Computed values

wurtzite ZnS (P63mc), -4.5% uniaxial strain along [1-100]
functional: DFT-PBEsol
calculated smallest direct gap: 2.015 eV
experimental value: unstrained ZnS (2H, P63mc): band gap 3.91 eV (2 K, gap at Gamma)

In2Ga2PAs3 (R3m), at 4 GPa
functional: DFT-HSE06
calculated smallest direct gap: 0.852 eV

ordered ZnS0.5Se0.5 (#115)
functional: evGW@r²SCAN
calculated smallest direct gap: 3.344 eV

SrCaZrPbO6 (#146), [1-100] axis strained by +1.6%, remaining dimensions unchanged
functional: DFT-PBEsol
calculated smallest direct gap: 2.420 eV

MgZn2Se3 (P63mc)
functional: DFT-r2SCAN
calculated smallest direct gap: 2.155 eV

Ag2VPO6 (#12)
functional: DD-RSH-CAM+SOC
calculated smallest direct gap: 4.737 eV

La2S3 (C2/c)
functional: r²SCAN+D3(BJ)
calculated smallest direct gap: 2.456 eV
experimental value: La2S3 (γ, Th3P4-defect structure, I-43d): optical gap 2.8 eV

Na2H6GeO6 (#148)
functional: r²SCAN0
calculated smallest direct gap: 7.368 eV

ordered Mg0.2Cd0.8S0.4Se0.6 (#44), -3% (001) biaxial strain
functional: DFT-HSE06
calculated smallest direct gap: 1.909 eV

In3Al4P4As3 (R3m), on the lattice of In3Al4P4Sb3
functional: HSE12
calculated smallest direct gap: 1.170 eV

K2SbO3F (#107)
functional: DFT-HSE06
remark: doubtful
calculated smallest direct gap: 3.425 eV

GaN (gallium(III) nitride), +2.25% shear, axes [1-100] and [11-20]
functional: r²SCAN-L
calculated smallest direct gap: 1.887 eV
experimental value: unstrained GaN (P63mc): band gap 3.39 eV (300 K)